Simulation summary

At the HSE06 on r2SCAN geometries level, an In atom (bonded to 6 O; 2.74 Å from the defect) at interstitial H (charge -1; as a hydroxyl; nearest metals Ga at 2.4 Å, Ga at 2.5 Å, Zn at 2.5 Å, In at 2.7 Å and In at 2.7 Å) in amorphous In-Ga-Zn oxide (In:Ga:Zn = 3:2:1) (remark: such values missed their lab check, which had only other elements; a learned potential made the glass; it may ionize in a larger cell; metals trap two of the electrons, and in HSE06 such forms are almost never as stable as charge +1) shows an indium-115 quadrupolar coupling C_Q of 162 MHz.
At the r2SCAN with semicore states level, an In atom (bonded to 6 O at 2.11 to 2.41 Å) in amorphous In-Zn oxide (In:Zn = 1:2) (defect-free, quenched sample 4) (remark: such values missed their lab check, which had only other elements; a learned potential made the glass; the sign means little, as η is near 1) shows an indium-115 quadrupolar coupling C_Q of 200 MHz.
At the r²SCAN level, an In atom (bonded to 5 O; to 6 O without the defect; 2.83 Å from the defect) at interstitial H (charge +1; as a hydroxyl; nearest metals Zn at 2.4 Å, In at 2.6 Å, In at 2.8 Å, In at 2.9 Å and In at 3.0 Å) in amorphous In-Zn oxide (In:Zn = 2:1) (remark: such values missed their lab check, which had only other elements; a learned potential made the glass; the structure isn't a minimum in HSE06) shows an indium-115 quadrupolar coupling C_Q of -62 MHz and an EFG asymmetry parameter η of 0.59.
At the HSE06 on r2SCAN geometries level, an In atom (bonded to 5 O; 2.68 Å from the defect) at interstitial H (charge -1; as a hydroxyl; nearest metals In at 2.6 Å, In at 2.7 Å, In at 2.7 Å, In at 2.8 Å and In at 2.9 Å) in amorphous In-Ga-Zn oxide (In:Ga:Zn = 2:3:1) (remark: such values missed their lab check, which had only other elements; a learned potential made the glass; it may ionize in a larger cell; metals trap two of the electrons, and in HSE06 such forms are almost never as stable as charge +1; includes a lasting rearrangement of the glass) shows an indium-115 quadrupolar coupling C_Q of -186 MHz.
At the r2SCAN with semicore states level, an In atom (bonded to 6 O at 2.10 to 2.34 Å) in amorphous In-Zn oxide (In:Zn = 5:1) (defect-free, quenched sample 5) (remark: such values missed their lab check, which had only other elements; a learned potential made the glass) shows an indium-115 quadrupolar coupling C_Q of -106 MHz.
According to HSE06 on r2SCAN geometries, an In atom (bonded to 4 O; 2.68 Å from the defect) at an O vacancy holding two H (charge 0; as two H on metals; the missing O was bonded to 3 In and 1 Zn; nearest metals Zn at 1.9 Å, In at 2.1 Å, In at 2.2 Å, In at 2.8 Å and In at 3.0 Å) in amorphous In-Zn oxide (In:Zn = 1:1) (remark: such values missed their lab check, which had only other elements; a learned potential made the glass) has an indium-115 quadrupolar coupling C_Q of 229 MHz.
According to LAK on r2SCAN geometries, an In atom (bonded to 5 O and 1 H; to 5 O without the defect; 2.04 Å from the defect) at interstitial H (charge -1; as H on metal; nearest metals Ga at 1.6 Å, In at 2.0 Å, Ga at 2.7 Å, In at 2.7 Å and Ga at 3.3 Å) in a-InGaO (In:Ga = 1:1) (remark: such values missed their lab check, which had only other elements; a learned potential made the glass; usually not the lowest form at this charge) has an indium-115 quadrupolar coupling C_Q of 180 MHz.
At the LAK on r2SCAN geometries level, an In atom (bonded to 6 O; 3.65 Å from the defect) at an O vacancy (charge 0; the missing O was bonded to 2 In and 2 Zn; nearest metals Zn at 1.4 Å, In at 1.8 Å, Zn at 1.9 Å, In at 2.5 Å and In at 3.5 Å) in In-Ga-Zn oxide (amorphous, 2:1:3 metal atomic ratio) (remark: such values missed their lab check, which had only other elements; a learned potential made the glass) shows an indium-115 quadrupolar coupling C_Q of 150 MHz.
At the r²SCAN level, an In atom (bonded to 6 O; 3.84 Å from the defect) at an O vacancy with one H 2.6 Å away (charge -1; as H on metal; the missing O was bonded to 3 In; the metals nearest to the vacant site are In at 1.7 Å, In at 1.8 Å, In at 2.3 Å, In at 3.1 Å and Ga at 3.4 Å) in amorphous In-Ga-Zn oxide (In:Ga:Zn = 2:1:1) (remark: such values missed their lab check, which had only other elements; a learned potential made the glass; it may ionize in a larger cell; metals trap two of the electrons, and in HSE06 such forms are almost never as stable as charge +1) shows an indium-115 quadrupolar coupling C_Q of 119 MHz and an EFG asymmetry parameter η of 0.87.
At the HSE06 on r2SCAN geometries level, an In atom (bonded to 6 O; 2.78 Å from the defect) at an O vacancy (charge +2; the missing O was bonded to 4 In; nearest metals In at 2.2 Å, In at 2.6 Å, In at 2.7 Å, In at 2.8 Å and In at 3.6 Å) in amorphous In2O3 (remark: such values missed their lab check, which had only other elements; a learned potential made the glass; includes a lasting rearrangement of the glass) shows an indium-115 quadrupolar coupling C_Q of 191 MHz.
At the r²SCAN level, an In atom (bonded to 5 O; to 6 O without the defect; 3.99 Å from the defect) at an O vacancy holding one H (charge +1; as H on metal; the missing O was bonded to 4 Zn; nearest metals Zn at 1.9 Å, Zn at 1.9 Å, Zn at 2.1 Å, Zn at 2.6 Å and Zn at 3.2 Å) in a-InZnO (In:Zn = 1:5) (remark: such values missed their lab check, which had only other elements; a learned potential made the glass) shows an indium-115 quadrupolar coupling C_Q of -200 MHz and an EFG asymmetry parameter η of 0.60.
At the HSE06 on r2SCAN geometries level, an In atom (bonded to 7 O; to 6 O without the defect; 3.09 Å from the defect) at interstitial H (charge -1; as a hydroxyl; nearest metals Zn at 2.6 Å, In at 2.9 Å, In at 2.9 Å, Ga at 3.0 Å and In at 3.1 Å) in In-Ga-Zn oxide (amorphous, 3:1:1 metal atomic ratio) (remark: such values missed their lab check, which had only other elements; a learned potential made the glass; it may ionize in a larger cell; metals trap two of the electrons, and in HSE06 such forms are almost never as stable as charge +1) shows an indium-115 quadrupolar coupling C_Q of -225 MHz.
At the LAK on r2SCAN geometries level, an In atom (bonded to 5 O at 2.06 to 2.32 Å) in a-InGaO (In:Ga = 1:2) (quenched structure 3, no defects) (remark: such values missed their lab check, which had only other elements; a learned potential made the glass) shows an indium-115 quadrupolar coupling C_Q of -129 MHz.
According to r²SCAN, an In atom (bonded to 5 O; 3.60 Å from the defect) at interstitial H (charge -1; as H on metal; nearest metals Ga at 1.8 Å, In at 1.9 Å, Ga at 2.2 Å, Ga at 3.2 Å and Ga at 3.3 Å) in amorphous In-Ga-Zn oxide (In:Ga:Zn = 1:4:1) (remark: such values missed their lab check, which had only other elements; a learned potential made the glass; usually not the lowest form at this charge; includes a lasting rearrangement of the glass) has an indium-115 quadrupolar coupling C_Q of -222 MHz and an EFG asymmetry parameter η of 0.62.
According to r²SCAN, an In atom (bonded to 6 O; 3.38 Å from the defect) at an O vacancy holding two H (charge 0; as two H on metals; the missing O was bonded to 4 In; nearest metals In at 2.2 Å, In at 2.2 Å, In at 2.3 Å, In at 2.4 Å and Ga at 3.7 Å) in amorphous In-Ga oxide (In:Ga = 2:1) (remark: such values missed their lab check, which had only other elements; a learned potential made the glass; the sign means little, as η is near 1) has an indium-115 quadrupolar coupling C_Q of -94 MHz and an EFG asymmetry parameter η of 0.90.
According to r2SCAN with semicore states, an In atom (bonded to 5 O at 2.05 to 2.24 Å) in amorphous In-Ga oxide (In:Ga = 3:1) (defect-free, quenched sample 7) (remark: such values missed their lab check, which had only other elements; a learned potential made the glass) has an indium-115 quadrupolar coupling C_Q of -285 MHz.